Calculated properties

At the sX-LDA level, the (100) surface of CsAg3Se2 (C2/m) (22.8 Å film) shows an ionisation energy of 4.43 eV.
According to DFT-HSE06, a 2D sheet of Hf3TiS5Se3 has an ionisation energy of 6.26 eV.
According to DFT-r2SCAN, a Sr2ScBiO6(010) slab (P2_1/c) (film thickness 8.7 Å) has an ionisation energy of 6.14 eV.
At the DFT-PBEsol level, a CdHgOSe(100) slab (Pca2_1) (film thickness 10.0 Å) shows an ionisation energy of 5.49 eV.
According to DFT-r2SCAN, a V2Cr2GaSe8(110) slab (Imm2) (film thickness 15.1 Å) has an ionisation energy of 5.39 eV.
At the HSE06@PBE level, the (100) surface of Zn3SSeTe (Imm2) (8.1 Å film) shows an ionisation energy of 5.86 eV.
At the DFT-HSE06 level, the (100) surface of Ba2CrO3F (P4/nmm) (7.9 Å film) shows an ionisation energy of 3.49 eV.
At the HISS level, a BaSr4O5(010) slab (C2/m) (film thickness 3.7 Å) shows an ionisation energy of 4.43 eV.
According to DFT-PBEsol, the (100) surface of CdHg2Zn2Se5 (Imm2) (6.2 Å film) has an ionisation energy of 5.21 eV.
At the DFT-PBEsol level, an IrSb2(010) slab (P2_1/c) (film thickness 6.6 Å) shows an ionisation energy of 4.62 eV.
At the DFT (LDA) level, the (110) surface of Tl5BiTe4 (C2/m) (8.8 Å film) shows an ionisation energy of 4.74 eV.
At the DFT-r2SCAN level, an In4GaNAs4(100) slab (I-4) (film thickness 18.2 Å) shows an ionisation energy of 5.17 eV.
At the rev-vdW-DF2 level, the (100) facet of hashemite (BaCrO4) (film thickness 13.5 Å) shows an ionisation energy of 5.73 eV.
According to DFT-PBEsol, a CaZn2Bi2(10-11) slab (P-3m1) (film thickness 3.5 Å) has an ionisation energy of 4.07 eV.
At the sX-LDA level, the (001) surface of Li2O (P42/mnm) (10.7 Å film) shows an ionisation energy of 5.97 eV.
At the DFT-HSE06 level, a Cs2SiH2F4(010) slab (C2/m) (film thickness 8.8 Å) shows an ionisation energy of 6.64 eV.
At the DFT-PBEsol level, a CsO3Cl(11-20) slab (R3m) (film thickness 6.3 Å) shows an ionisation energy of 6.42 eV.
According to r²SCAN+SOC, the (010) surface of In2TeMoO8 (Cmmm) (10.4 Å film) has an ionisation energy of 5.48 eV.
At the DFT (LDA) level, a 2D sheet of VSn2PtS8 (Cm) (2 ML) (remark: doubtful) shows an ionisation energy of 5.99 eV.
According to r²SCAN+D3(BJ)-ATM, a 2D sheet of InGeS3 has an ionisation energy of 6.59 eV.
At the HSE03 level, an InAl3As2Sb2(11-20) slab (P3m1) (film thickness 8.5 Å) shows an ionisation energy of 5.24 eV.
At the DFT (LDA) level, a 2D sheet of Te2Se (remark: doubtful) shows an ionisation energy of 5.93 eV.
According to mBEEF, a sheet of TiSnPt2Se8 (Cm) (2 layers) has an ionisation energy of 5.77 eV.
According to DFT-PBEsol, the (100) surface of Pb2SnSSe2 (Imm2) (8.4 Å film) has an ionisation energy of 4.43 eV.